First-principles data

- unsupported 5-cation-layer (111) slab cleaved from ferroelectric o-ZrO$_{2}$ (Pca21), polar c axis, optimized in-plane lattice constants, as-cut surface areas used, unpassivated: r²SCAN+rVV10 (remark: not checked against measurements) lower principal in-plane strain from the bulk's lattice (positive if tensile) -1.54 %, higher principal in-plane strain from the bulk's lattice (positive if tensile) -0.69 %
- isolated slab with 8 metal-atom layers built from bulk P42/nmc Hf$_{0.5}$Zr$_{0.5}$O$_{2}$ in the (112) orientation, indexed on a 3.6 × 3.6 × 5.2 Å cell, Hf and Zr in alternate planes, in-plane lattice relaxed, with areas as cut, bare: r²SCAN+rVV10 (remark: not checked against measurements; the film left that phase as it relaxed, and what it became depends on the search) lower principal in-plane strain from the bulk's lattice (positive if tensile) -0.21 %, higher principal in-plane strain from the bulk's lattice (positive if tensile) 1.17 %, energy gained by relaxing the in-plane lattice 4.8 meV per cation